ωB97M-V//ωB97X-D3(BJ) run on the gas-phase ion-pair formation e⁻ + ScCp2(SH) → ScCp(SH)⁺ + Cp⁻ + e⁻ (remark: not checked against measurements) finished: thermochemical threshold energy at 0 K = 8.50 eV
LDA on PBEsol geometries run on Ru in No. 194, randomly placed Cu atoms on Ru sites, c = 3.1/100 per lattice site finished: density of states at the Fermi level = 0.85 states/(eV atom)
r2SCAN run on amorphous In-Ga-Zn-O (In:Ga:Zn = 2:3:1), O atom (bonded to 1 In, 1 Ga and 2 Zn; 3.69 Å from the defect) at an O vacancy holding one H (charge -1; as H on metal; the missing O was bonded to 1 In, 2 Ga and 1 Zn; nearest metals Zn at 1.6 Å, Ga at 2.0 Å, Ga at 2.1 Å, In at 2.5 Å and Ga at 2.9 Å) (remark: not checked against measurements; a learned potential made the glass; it may ionize in a larger cell; metals trap two of the electrons, and in HSE06 such forms are almost never as stable as charge +1; without the cell's charged background, about 0.2 eV higher per unit of positive charge; with the core hole its sign may differ) finished: initial-state O 1s binding-energy shift (relative to its element's mean in the defect-free film) = -0.02 eV, initial-state O 1s binding-energy shift (relative to the same atom without the defect) = -0.07 eV
PBEsol on r2SCAN+rVV10 geometries run on Ta(110)/w-Ga₀.₆₇Sc₀.₃₃N(0001)/Ta(110) capacitor in short circuit, 8 layers of cations, ordered alloy, minority-cation zigzag chains, bcc Ta electrode at the film's in-plane lattice constant, monodomain (remark: the same calculation in r2SCAN+rVV10 missed its lab check; the electrode is strained by up to 6.4%; an interface reacted; rough, as the potential in the film isn't linear; includes any change in the interface's bonding) finished: change in the electron barrier on polarization switching (pointing away from the electrode minus toward it) = 0.11 eV
optB86b-vdW on r2SCAN geometries run on NbAl3 in I4/mmm, K migration by the vacancy mechanism, on Al's site, paired with a vacancy of Al, rich limits set by the pure elements or spontaneous vacancies, ignoring other compounds (remark: the same calculation in r2SCAN missed its lab check; an upper bound; diffusion in real samples may be far faster) finished: activation energy of diffusion with equilibrium vacancies (Nb-rich) = 3.06 eV, activation energy of diffusion with equilibrium vacancies (Al-rich) = 3.62 eV
r2SCAN+rVV10 run on Mo(110)/w-Al₀.₆₇Sc₀.₃₃N(0001)/Mo(110) capacitor in short circuit, 8 cation planes thick, ordered alloy with zigzag chains of the rarer cation, bcc Mo strained to fit the film, abrupt single-domain model, with 1 N removed and 1 O added for each outermost cation at its top interface, polarized away from the top interface, planes counted from the interface that the polarization points away from (remark: not checked against measurements) finished: density of states at the Fermi level in cation plane 1 = 0.089 per eV per cation, density of states at the Fermi level in cation plane 2 = 0.0039 per eV per cation, density of states at the Fermi level in cation plane 3 = 0.00077 per eV per cation, density of states at the Fermi level in cation plane 4 = 0.00015 per eV per cation, density of states at the Fermi level in cation plane 5 = 0.00028 per eV per cation, density of states at the Fermi level in cation plane 6 = 0.0014 per eV per cation
r2SCAN+rVV10 run on P21/c-phase ZrO₂ with 3.12% of the cation sites taken by Al and 1.56% of the anion sites taken by H, stress-free, Zr₃₁AlO₆₃H SQS supercell, one configuration finished: density = 5.728 g/cm³, effective polar phonon frequency = 356 cm-1
harmonic transition-state theory on rev-vdW-DF2 run on the reaction IrH(CO)4* + O* → IrH(CO)3* + CO2* on Ir(111) precovered with 7.4 O per nm², 1.61 nm² cell (remark: this method missed its lab check on clean surfaces' barriers; an adsorbed state may be short-lived; the barrier may be too low, as DFT didn't follow the whole path; DFT didn't follow the whole path; an earlier saddle may be higher; may be too fast, as any rise to the separated fragments isn't counted) finished: log10 of the forward rate constant in s⁻¹ (200 °C, per site at unit coverages) = 5.3, log10 of the forward rate constant in s⁻¹ (300 °C, per site at unit coverages) = 6.6, log10 of the forward rate constant in s⁻¹ (400 °C, per site at unit coverages) = 7.5
PBEsol ΔSCF on r2SCAN+rVV10 geometries run on pristine (101) facet of anatase TiO₂, Si atom (bonded to 3 Cl and Si; one of 2 alike) of intact adsorbed Si2Cl6, at a coverage of 0.86/nm² (remark: not checked against measurements; at best metastable, as a reacted form is lower) finished: core-level Si 2p3/2 binding-energy shift (relative to Si bonded to 3 Cl and Si in gaseous Si2Cl6) = -0.48 eV
r2SCAN ΔSCF run on amorphous InGaZnO4, Ga atom (with a share of the trapped electrons; neighbours O at 1.83, 1.86 and 1.87 Å; nearest metal In at 2.75 Å; 1.43 Å from the defect) at an O vacancy with one H 4.0 Å away (charge -1; as H on metal; the missing O was bonded to 1 In, 1 Ga and 1 Zn; the metals nearest to the vacant site are Ga at 1.4 Å, In at 1.7 Å, Zn at 2.2 Å, Zn at 3.3 Å and In at 3.5 Å) (remark: not checked against measurements; a learned potential made the glass; metals trap two of the electrons, and in HSE06 such forms are almost never as stable as charge +1; without the cell's charged background, about 0.2 eV higher per unit of positive charge) finished: core-level Ga 2p binding-energy shift (relative to its element's mean in the defect-free film) = -0.51 eV
rev-vdW-DF2 on r2SCAN+rVV10 geometries run on Cl (one atom) on suspended graphene with a 21.8° tilt boundary of pentagons and heptagons (remark: r2SCAN+rVV10 missed the one such barrier measured; bonds of the sheet break open; a lower site may be missing; the atom probably desorbs more easily than it passes; partly strain, at r2SCAN+rVV10's lattice constant) finished: barrier to pass through the sheet from where it lands = 8.25 eV
r2SCAN+rVV10 run on perovskite CaTiO3 with 2 Ba for Ca and 2 Zr for Ti in 8 formula units, one quasi-random cell, stress-free (remark: not checked against measurements; the perovskite cell's tilts and polarity may come from its cation order) finished: energy relative to 0.75 perovskite CaTiO3 + 0.25 perovskite BaZrO3 = 211.5 meV per formula unit
r2SCAN run on NiAl₃ in No. 62, complex of an aluminum vacancy and an oxygen interstitial defect, Al vacancy at Wyckoff 4c (remark: not checked against measurements; a lower pair with a displaced host atom isn't counted) finished: formation energy relative to that of O's most stable site (extreme Al-rich limit, where a native defect costs no energy) = 2.53 eV, formation energy relative to that of O's most stable site (extreme Ni-rich limit, where a native defect costs no energy) = 0.95 eV, formation energy relative to that of O's most stable site (chemical potentials midway between their two extremes) = 1.28 eV
r2SCAN-D4//ωB97X-D3(BJ) run on gaseous MgCp(NEt2), name: (cyclopentadienyl)(diethylamido)magnesium (remark: not checked against measurements; the ion is at best metastable) finished: adiabatic electron affinity = 0.00 eV, anion vertical detachment energy = 0.87 eV
r2SCAN run on initially bare Mo(110), then modified (added N: 10.7 per nm²), recoil ejection of N from the surface, kick along the outward normal to the N atom, which has 3 N-Mo bonds to the surface and lies 0.33 Å below the highest atom, 0.84 nm² cell at 0 K (remark: this method missed its lab check on differences between elements' cohesive energies) finished: frozen-atom removal energy (to take neutral N far away with every atom frozen) = 7.07 eV
dielectric-dependent r2SCAN hybrid on r2SCAN geometries run on GaAs in No. 216, As vacancy at the As core of the Lomer edge dislocation, Burgers vector 1/2⟨110⟩, line along ⟨110⟩, glide plane (001), core structure: 5/7 ring, one defect per 16.0 Å of line (remark: the same calculation in r2SCAN missed its lab check in Si; includes the potential of a charged line, which depends on the cell; the crystal between the cell's cores is strongly sheared) finished: binding energy to the dislocation (positive if they attract, Fermi level 47% of the way up the gap, charge -1 at the core and +1 in the bulk) = 1.70 eV